{"formula": "a 5-layer stack of WSe2 in AbA BcB CaC BcB CaC stacking", "case": "sites lettered from the bottom, anions in capitals", "xc": "HSE06 on r²SCAN+rVV10 geometries", "remark": "not checked against measurements", "valence band maximum relative to the vacuum above (at Γ) [eV]": -5.264, "share of the valence band maximum on layer 1 from the bottom [%]": 3, "share of the valence band maximum on layer 2 from the bottom [%]": 22, "share of the valence band maximum on layer 3 from the bottom [%]": 41, "share of the valence band maximum on layer 4 from the bottom [%]": 27, "share of the valence band maximum on layer 5 from the bottom [%]": 6}
{"formula": "IrSi", "sg": "Pnma", "case": "O bound to the Si vacancy, O coordinated by 2 Si and 1 Ir", "xc": "r²SCAN+rVV10 on rescaled r²SCAN geometries", "remark": "not checked against measurements", "binding energy of interstitial O to the vacancy (positive if they attract, without zero-point energy) [eV]": 1.27, "binding energy of interstitial O to the vacancy (positive if they attract, with zero-point energy from r2SCAN) [eV]": 1.29}
{"formula": "Ge₄Se₃S", "sg": "P1̄", "case": "Hf_Ge, at the 2i position of the ordered alloy, a site surrounded by 1 S and 2 Se atoms at 2.53 Å on average", "xc": "r²SCAN+rVV10 with HSE06 band edges", "remark": "a lower state may be missing; spin-orbit coupling matters here, and is left out; less sure for a partly filled d or f shell", "transition level above valence band (+2/+1) [eV]": 0.72, "transition level below conduction band (+2/+1) [eV]": 0.73}
{"formula": "C2H2 adsorbed on Rh(211)", "xc": "r²SCAN+rVV10//rev-vdW-DF2", "remark": "the same calculation in rev-vdW-DF2 missed its lab check; the slab's lower magnetic state isn't used", "adsorption energy (negative if bound) [eV]": -3.50, "formation energy (against CH4(g) and H2(g)) [eV]": 1.41}
{"formula": "α-cristobalite SiO₂(101) with a single-silanol density of 4.9 nm⁻²", "case": "band of the bend of OH bonded to Si (mixed with the motion of the slab's own bonds; Si-O stretch of OH bonded to Si; 2 modes per cell) at the reacting site before the step O-H* + Ru(EtCp)(dmpd) → O-Ru(EtCp)* + Hdmpd (dmpd = 2,4-dimethylpentadienyl), 1.6 nm² surface cell", "xc": "r²SCAN+rVV10", "remark": "such values missed their lab check in r2SCAN+rVV10", "harmonic wavenumber (intensity-weighted mean) [cm-1]": 982, "harmonic wavenumber with D in place of H [cm-1]": 770}
{"formula": "4H-SiC", "sg": "P63mc", "case": "Ca on Si's site, on the quasi-cubic site of Si, net spin 2 μB at charge 0 and 1 μB at charge -1", "xc": "HISS", "remark": "the spin is unsure", "mass-weighted displacement ΔQ between the charge states (0/-1) [amu^½ Å]": 1.13, "largest displacement of an atom between the charge states (0/-1) [Å]": 0.11}
{"formula": "two layers of pseudomorphic Cu on Co(0001)", "xc": "RPBE", "remark": "the added element's arrangement is assumed", "d-band centre of top-layer Cu relative to the Fermi level [eV]": -2.49}
{"formula": "clean (1̄11) face of HfO₂ in the monoclinic phase", "case": "C atom (in C9H24HfN3; bonded to 3 H and C; C-C 1.52 Å) of the adsorbed product of the step Hf(NEtMe)4 → Hf(NEtMe)3* + NEtMe*, surface coverage 0.76 nm⁻²", "xc": "r²SCAN on r²SCAN+rVV10 geometries", "remark": "the product may have lower forms", "Bader charge of C (ground state) [e]": -0.07, "Bader charge of C (with the core hole, counting its charge) [e]": -1.12, "adsorbate's gain of Bader electrons with the core hole (which overstates the charge transfer)": 0.14}
{"formula": "W5Si3", "sg": "I4/mcm", "case": "randomly placed W atoms on Si sites, 6.2 per 100 lattice sites, or 17% of the Si sites", "xc": "PBEsol", "density of states at the Fermi level [states/(eV atom)]": 0.59}
{"formula": "bare W(110) slab", "case": "reaction [C5H14NSi]* + Zr(NMe2)4 → NMe2* + [C5H14NSi]Zr(NMe2)3* (Zr(NMe2)4 = tetrakis(dimethylamido)zirconium) at a full inhibitor layer of (dimethylamino)trimethylsilane (bound by SiMe3(NMe2) → SiC5H14N* + ½ H2; 2.0 per nm²), surface cell area 1.48 nm²", "xc": "optB88-vdW//r²SCAN+rVV10", "remark": "not checked against measurements", "transition-state energy (relative to the separated reactants) [eV]": 1.38, "activation barrier (from the adsorbed state) [eV]": 2.28, "reaction energy (from the separated reactants to the adsorbed products) [eV]": 0.00}
{"formula": "diamond cubic Si", "sg": "Fd-3m", "case": "Co on Si's site, charge +1, no free-carrier scattering, 1e20 defects/cm³", "xc": "HSE06 (partly with r²SCAN force constants) + T-matrix and Boltzmann transport", "remark": "the same calculation in r2SCAN missed its lab check on dopants that give free carriers; from a small supercell, whose images affect the defect strongly", "mean phonon-defect scattering rate (1 THz) [ns⁻¹]": 0.12, "mean phonon-defect scattering rate (1.5 THz) [ns⁻¹]": 0.65, "mean phonon-defect scattering rate (2 THz) [ns⁻¹]": 2.7, "mean phonon-defect scattering rate (3 THz) [ns⁻¹]": 210, "mean phonon-defect scattering rate (4 THz) [ns⁻¹]": 95, "mean phonon-defect scattering rate (6 THz) [ns⁻¹]": 100}
{"formula": "bulk solid phase of AlF₃", "sg": "R-3c", "case": "etch reaction AlF3(s) + 2 NH3(g) → AlF(NH2)2(g) + 2 HF(g)", "xc": "HSE06-D3(BJ)//r²SCAN+rVV10", "remark": "only r2SCAN+rVV10 has a lab check's verdict", "overall reaction energy per atom removed [eV]": 4.90}
{"formula": "a-In–Ga–Zn–O with cation ratio In:Ga:Zn = 1:3:2", "case": "Ga atom (with a share of the trapped electrons; neighbours O at 1.92, 1.93 and 2.01 Å; nearest metal Zn at 2.44 Å; 1.61 Å from the defect) at an O vacancy (charge 0; the missing O was bonded to 1 Ga and 3 Zn; nearest metals Zn at 1.4 Å, Ga at 1.6 Å, Zn at 2.0 Å, Zn at 2.0 Å and Ga at 3.1 Å)", "xc": "r2SCAN", "remark": "not checked against measurements; a learned potential made the glass; with the core hole its sign may differ", "initial-state Ga 1s binding-energy shift (relative to its element's mean in the defect-free film) [eV]": 0.37, "initial-state Ga 1s binding-energy shift (relative to the same atom without the defect) [eV]": 0.15}
{"formula": "the gas-phase reaction Hf(CH3)2Cp2 + SiH3NHSiH3 → Hf(N(SiH3)2)(CH3)2Cp + CpH", "case": "second reactant: a molecular model of an imide bridge; surface modeled: silicon nitride", "xc": "ωB97X-D3(BJ)", "activation entropy at 298 K and 1 bar (from separated reactants, singlet path) [J/(mol K)]": -208.4, "zero-point contribution to the activation enthalpy (from separated reactants, singlet path) [kJ/mol]": -7.0}
{"formula": "Ca single atom on defective free-standing 1H-MoS₂ monolayer with one missing Mo atom", "xc": "rev-vdW-DF2 on r²SCAN+rVV10 geometries", "remark": "not checked against measurements; assumes that the spin changes freely; leaving the opening costs more", "barrier to pass through the sheet from its deepest site [eV]": 1.68}
{"formula": "θ-Al₂O₃", "case": "V_Al, charge +1, spin 1, on the Al site with 4 O at a mean 1.77 Å, about C1 symmetry, nucleus: O with 4 Al at 1.81 to 2.03 Å, 2.65 Å from the atom with the most spin", "xc": "DD-PBE0 on HSE06 geometries", "remark": "the state is in doubt", "isotropic ¹⁷O hyperfine coupling a [MHz]": -3.47, "axial ¹⁷O hyperfine coupling b (A∥ = a + 2b) [MHz]": -2.34, "quadrupole coupling eQVzz/h of ¹⁷O [MHz]": -1.11, "net spin on the atom (in its Voronoi cell) [electrons]": 0.024}
{"formula": "the gas-phase reaction Ru(cyclo[CHCHCHCHN])(EtCp) + C6H5OH → Ru(OC6H5)(EtCp) + cyclo[CHCHCHCHNH]", "case": "second reactant: a molecular model of a phenolic hydroxyl; surface modeled: an oxidised carbon mask, or a resist", "xc": "PBE0-D3(BJ)//ωB97X-D3(BJ)", "remark": "not checked against measurements; the new group bends back onto the metal, which a surface may not allow", "reaction enthalpy at 298 K [kJ/mol]": 121.9}
{"formula": "HfO₂ (polar orthorhombic, Pca2_1) co-doped with Gd on 12.5% and Ge on 6.25% of cation sites, with charge-compensating vacancies on 3.12% of the O sublattice", "case": "mechanically free, single Hf₂₆Gd₄Ge₂O₆₂ SQS, monodomain, long axis as 1, polarization as 3, sign of P taken from the fluorite reference", "xc": "r²SCAN+rVV10", "remark": "not checked against measurements", "elastic constant C44 [GPa]": 68, "elastic constant C55 [GPa]": 64, "elastic constant C66 [GPa]": 94}
{"formula": "amorphous InGaZnO4 (cooled at 3 K/ps)", "case": "O atom (bonded to 1 Ga and 3 Zn; 2.75 Å from the defect) at interstitial H (charge -1; as H on metal; nearest metals Zn at 1.8 Å, In at 2.0 Å, Zn at 2.1 Å, Ga at 3.1 Å and Ga at 3.4 Å)", "xc": "HSE06 on r²SCAN geometries", "remark": "such values missed their lab check; a learned potential made the glass; usually not the lowest form at this charge; includes a lasting rearrangement of the glass", "quadrupole coupling C_Q of ¹⁷O [MHz]": 2.80}
{"formula": "the gas-phase reaction GaCl2(NHtBu) → GaCl2(NH2) + Me2C=CH2", "xc": "r²SCAN-D4//PBE0-D3(BJ)", "remark": "not checked against measurements", "activation enthalpy at 298 K (one step) [kJ/mol]": 257.5}
{"formula": "CH3C(N)NC(CH2)CO adsorbed on Cu(111)", "xc": "RPBE//rev-vdW-DF2", "remark": "the same calculation in rev-vdW-DF2 missed its lab check", "formation energy (against CH4(g), H2O(g), NH3(g) and H2(g)) [eV]": 10.79}
{"formula": "amorphous Si₃N₄ surface with 4.3 NH₂ nm⁻² and 4.3 NH nm⁻²", "case": "reaction N-H* + HfCp(OMe)3 → N-Hf(C5H5)(OMe)2* + MeOH (HfCp(OMe)3 = (cyclopentadienyl)trimethoxohafnium), surface cell area 1.16 nm²", "xc": "rev-vdW-DF2//r²SCAN+rVV10", "remark": "not checked against measurements; its edge-sharing tetrahedra may be unusually reactive; one patch of a glass that a learned potential made; the slab has a lower form", "reaction energy (from the separated reactants to the adsorbed products) [eV]": -0.38, "reaction energy (from the separated reactants to the separated products) [eV]": 0.02, "desorption energy of the gaseous product [eV]": 0.40}
{"formula": "NiSi(010) (clean surface, Pnma indexing, b = shortest axis)", "case": "C atom (bonded to 2 C and F; one of 2 alike) of intact adsorbed hexafluorobutadiene, surface coverage 0.89 nm⁻²", "xc": "PBEsol ΔSCF on r²SCAN+rVV10 geometries", "remark": "its lab check passed, but had no case like this; the thin slab distorts; the surface is metastable, as it has a lower form; at best metastable, as a reacted form is lower", "core-level C 1s binding energy (from the Fermi level, calibrated to one measured line) [eV]": 286.49}
{"formula": "a-In–Ga–Zn–O with cation ratio In:Ga:Zn = 5:1:6", "case": "In atom (bonded to 6 O at 2.08 to 2.45 Å), non-defective cell, melt-quench realization 3", "xc": "r²SCAN with semicore states", "remark": "such values missed their lab check, which had only other elements; a learned potential made the glass", "quadrupole coupling C_Q of ¹¹⁵In [MHz]": 252}
{"formula": "HfZrO₄", "sg": "Cmmm", "case": "W_Zr", "xc": "HSE06", "distance from the W atom to its nearest neighbour, O (charge -1) [Å]": 2.12, "displacement of the W atom from the lattice site (charge -1) [Å]": 0.00}
{"formula": "(100) germanium with a 2×1 dimer reconstruction and every dimer atom singly Br-terminated", "case": "etch step (*Ge)GeBr3 → *GeBr + GeBr2(g) (GeBr2 leaving; once the site has reacted with 2 Br2), cell area 1.28 nm²", "xc": "r²SCAN+rVV10", "remark": "includes the strain of a crowded layer; may include the relief of strain in an etched pit; other bonds change too", "length of the new Ge-Br bond in the product [Å]": 2.52}
{"formula": "WCl(g) + e⁻ → W(g) + Cl⁻(g)", "xc": "PBE0-D3(BJ)//ωB97X-D3(BJ)", "remark": "not checked against measurements; a ground state's spin is unsure", "thermochemical threshold energy at 0 K [eV]": 0.66}
{"formula": "zinc-blende SiGe", "case": "Fᵢ, an ordered alloy, charge 0, spin 1/2, about Cs symmetry, nucleus: Ge with 1 F at 2.20 Å and 3 Si at 2.36 Å, with the most spin", "xc": "HSE06", "remark": "this charge is never the stable one", "net spin on the atom (in its Voronoi cell) [electrons]": 0.312, "net s spin on the atom (in its PAW sphere) [electrons]": 0.024, "net p spin on the atom (in its PAW sphere) [electrons]": 0.141, "net d spin on the atom (in its PAW sphere) [electrons]": 0.006}
{"formula": "CH₃OH(ads) → CH₂OH(ads) + H(ads) on Mo(110) at a F precoverage of 10.7 nm⁻²", "case": "supercell area of 1.12 nm²", "xc": "r²SCAN+rVV10//rev-vdW-DF2", "remark": "the same calculation in rev-vdW-DF2 missed its lab check on clean surfaces' barriers; the layer rearranges into a lower form than its reference; the layer has a lower arrangement that the search missed; the barrier may be too high, as the path starts above the reactants' lowest state; counts from the reactant's rearranged layer; the top may be too high, as its layer is in a higher form than the reactant's", "activation barrier from the adsorbed reactant [eV]": 1.12}
{"formula": "α-GaN", "case": "V_N–Si_Ga center, M_tot = 1 μ_B at q = +3, M_tot = 0 μ_B at q = +2, metastable state at q = +3", "xc": "HSE06", "remark": "one charge is never the lowest (negative U); the pair isn't bound at some charges; such values missed their lab check", "relaxation energy (charge +3, from the geometry of charge +2) [eV]": 0.83, "Huang Rhys factor (charge +3, from the geometry of charge +2)": 30, "effective phonon energy (charge +3, along the +3/+2 configuration coordinate) [meV]": 24, "relaxation energy (charge +2, from the geometry of charge +3) [eV]": 0.97, "Huang Rhys factor (charge +2, from the geometry of charge +3)": 29, "effective phonon energy (charge +2, along the +3/+2 configuration coordinate) [meV]": 30}
{"formula": "gas-phase reaction Mo(cod)(CO)4 → Mo(cod)(CO)3 + CO", "case": "cod: 1,5-cyclooctadiene", "xc": "ωB97M(2)//PBE0-D3(BJ)", "remark": "this method missed its lab check", "bond dissociation enthalpy at 298 K [kJ/mol]": 159.3}
{"formula": "Ru", "sg": "P6₃/mmc", "case": "F hopping between interstitial positions", "xc": "RPBE on rescaled r²SCAN geometries", "remark": "not checked against measurements; reaching this path from the most stable site may cost more", "migration barrier for diffusion in three dimensions (without zero-point energy) [eV]": 0.82, "migration barrier for diffusion in three dimensions (with zero-point energy from r2SCAN) [eV]": 0.79}